Computed values

Q: What does DFT (LDA) give for monoclinic Hf5NbN6 (C2/m, monoclinic) (remark: doubtful: it includes the strain energy of another functional's geometry)?
A: The enthalpy of formation is -2.08 eV per atom.

Q: What does DFT-PBEsol give for a neutral interstitial C atom in tetragonal Zr2Al (I4/mcm, tetragonal) (under -0.8% of biaxial strain in the (001) plane, 24-atom cell, Zr-rich)?
A: The E_form is -0.44 eV.

Q: What does DFT-PBEsol give for a freestanding sheet of GeS?
A: The VBM depth below vacuum is 5.12 eV.

Task: estimate the RPBE result for tetragonal SrCu2As2 (101) (I4/mmm, tetragonal) (11.6 Å film).
Answer: average DOS within approximately ±0.2 eV of the Fermi level 0.347 states/eV per atom

Q: What does DFT-PBE give for a neutral Ga vacancy (site 2 of 2) in defect chalcopyrite ZnGa2Te4 (I-4, tetragonal) (35-atom cell)?
A: The mean outward NN displacement Δr around the defect is -0.487 Å and the displacement d_max of the most displaced host atom is 0.876 Å.

Task: estimate the PBE+D3 result for rhombohedral MgGePAs (11-20) (R3m, rhombohedral) (4.0 Å film) (remark: doubtful: it includes the strain energy of another functional's geometry).
Answer: surface energy per unit area 0.44 J/m^2

Task: estimate the DFT-r2SCAN result for monoclinic CaV2O6 (110) (C2/m, monoclinic) (3.5 Å film).
Answer: CBM depth below vacuum 4.45 eV

Q: What does PBE+D3(BJ) give for S-site Br (site 1 of 4) in hexagonal WMo3S8 (P-6m2, hexagonal) (12.5% Br)?
A: The lattice parameter along the a axis is 3.156 Å, the c-axis lattice parameter is 24.74 Å, the mean dopant-site bond length (CN = 3) is 2.681 Å and the volume change per atom is 2.819 %.